Simulation summary

[HSE06] zincblende SiGe (No. 216), Br hopping between interstitial positions, an ordered alloy, path: the lowest for long-range travel, charge -1 (remark: a rival form or path lies close; not checked against measurements): minimum eigenvalue of ΔPij = Pij(saddle) − ⟨Pij(ground state)⟩, averaged over orientations, P being the elastic dipole tensor (positive for expansion) = -6.9 eV, intermediate principal value of the saddle-point elastic dipole tensor relative to the orientation-averaged ground state (positive = expansive) = -0.2 eV, ΔP_max, largest principal elastic dipole of the transition state after subtracting the orientation-averaged ground-state dipole (positive for dilatation of the crystal) = 8.9 eV
[TASK on r2SCAN geometries] GaAs (F-43m) at a substitutional O doping level of 6.9×10²⁰ cm⁻³ (As-site dopant fraction x = 3.12%), periodic dopants in the neutral charge state, lattice vectors of the r2SCAN-relaxed undoped host, spin-orbit effects omitted (remark: not checked against measurements; its carriers are neither clearly free nor bound; the conduction band edge is ill-defined): energy shift on doping of the lowest component of the split conduction band minimum = -1.081 eV, lowest-sublevel spectral weight of the split conduction band minimum (CBM) = 36 %, ΔE of the second-lowest split CBM level (doped minus undoped) = 0.205 eV, spectral weight carried by the second-lowest level arising from the conduction-band-edge splitting = 50 %
[PBEsol + non-self-consistent spin-orbit coupling on rescaled r2SCAN geometries] MoP (molybdenum monophosphide) (No. 187), free-standing (101̄0) slab, 0.84 nm thick,, 6 atomic planes, asymmetric terminations, P-terminated upper surface with an ordered array of 9.7 H adatoms per nm², 300 K, current parallel to [0001] (remark: not checked against measurements): ballistic-limit G/W (chemical potential shift Δμ = -0.2 eV) = 6.89 G₀/nm, ballistic-limit G/W (chemical potential shift Δμ = -0.1 eV) = 8.00 G₀/nm, ballistic-limit G/W (chemical potential shift Δμ = +0.1 eV) = 7.31 G₀/nm, ballistic-limit G/W (chemical potential shift Δμ = +0.2 eV) = 6.13 G₀/nm
[harmonic transition-state theory on optB88-vdW//rev-vdW-DF2] reaction Sc(MeCp)* + H* → Sc* + MeCpH* on Al/Sc-terminated Al3Sc(111), MeCpH: 1-methylcyclopentadiene (remark: the same calculation in rev-vdW-DF2 missed its lab check on barriers; only an estimate, as no saddle converged): base-10 logarithm of the per-site forward rate constant in s⁻¹ at 200 °C and unit coverages = -17.6, base-10 logarithm of the per-site forward rate constant in s⁻¹ at 300 °C and unit coverages = -12.5, base-10 logarithm of the per-site forward rate constant in s⁻¹ at 400 °C and unit coverages = -8.9, log10 kb (s⁻¹ per site, unit coverages) at 300 °C = 7.9
[r2SCAN on HSE06 geometries] baddeleyite (zirconium(IV) oxide), Zr interstitial, charge -1, spin 1/2, about C1 symmetry, nucleus: O with 4 Zr at 2.14 to 2.26 Å, 2.15 Å from the atom with the most spin (remark: the sign means little, as η is near 1): eQV_zz/h at the ¹⁷O nucleus = -0.63 MHz
[PBEsol on HSE06 geometries] corundum (aluminum(III) oxide), C substitutional on O next to a N substitutional on O, charge +1, spin 1, about C1 symmetry, nucleus: Al with 5 O at 1.84 to 2.00 Å and 1 C at 2.14 Å, 2.14 Å from the atom with the most spin (remark: the ground state is unsure): spin density integrated over the atom's Voronoi cell = 0.077 electrons
[HSE06-D3(BJ)//r2SCAN+rVV10] NiCl2(10-14), reaction Ni* + 2 Cl* + Hhfac(g) → Ni vacancy + NiCl(hfac)(g) + HCl(g) at a top Ni atom (originally bonded to 5 Cl), 1.44 nm² cell (remark: r2SCAN+rVV10 missed its lab check on which materials etch): ΔE_rxn per atom removed (overall reaction) = 3.07 eV
[r2SCAN ΔSCF] amorphous InGaZnO₄, Ga atom (neighbours O at 1.80, 1.86 and 1.87 Å; H at 1.60 Å; nearest metal In at 2.95 Å; 1.6 Å from the defect) at interstitial H (charge -1; as H on metal; nearest metals Ga at 1.6 Å, Zn at 1.8 Å, Zn at 2.9 Å, Zn at 3.2 Å and Zn at 3.3 Å) (remark: not checked against measurements; a learned potential made the glass; the structure isn't a minimum in HSE06; usually not the lowest form at this charge; without the cell's charged background, about 0.2 eV higher per unit of positive charge): XPS chemical shift ΔEb of the Ga 2p level relative to its mean in the defect-free film = -0.03 eV